Task: estimate the r2SCAN+SOC result for B_C (site 4 of 4) in rhombohedral Ta4Hf3C7 in R-3m (dopant: B, 14.3%).
Answer: DOS near E_F (about ±0.4 eV) 0.243 states/eV per atom

Q: What does MVS give for Cd_Al (next to 6 Ag, 7 Al and 1 Y) in monoclinic Al7Ag5Y in C2 (1-in-14 replacement)?
A: The DOS near E_F (about ±0.4 eV) is 0.229 states/eV per atom.

Q: What does r2SCAN meta-GGA give for monoclinic CoRh2LaB in P2/m?
A: The DOS near E_F (about ±0.4 eV) is 0.381 states/eV per atom, the spin polarisation in the vicinity of the Fermi level is -65.20 % and the largest local spin magnetic moment μ_spin is 1.221 μ_B.

Task: estimate the r2SCAN+rVV10 result for tetragonal Cu2NiSi in I-4m2.
Answer: DOS near E_F (about ±0.4 eV) 0.406 states/eV per atom

Task: estimate the rMS-RPBEl result for Mo_V in A15 PdV3 (1-in-24 replacement).
Answer: DOS near E_F (about ±0.4 eV) 1.275 states/eV per atom

Q: What does AM05 give for trigonal Sn3AuCa3Ge2 in P31m?
A: The DOS near E_F (about ±0.4 eV) is 0.406 states/eV per atom.

Q: What does DFT (PBEsol) give for tetragonal Fe9Se4S4 in I4/mmm (remark: doubtful)?
A: The DOS near E_F (about ±0.4 eV) is 1.041 states/eV per atom, the spin polarisation in the vicinity of the Fermi level is -55.78 % and the largest local spin magnetic moment μ_spin is 1.189 μ_B.

Task: estimate the DFT-LDA result for Ga_Pb in triclinic HgSn3Pb2Te6 in P-1 (1-in-6 replacement).
Answer: DOS near E_F (about ±0.4 eV) 0.333 states/eV per atom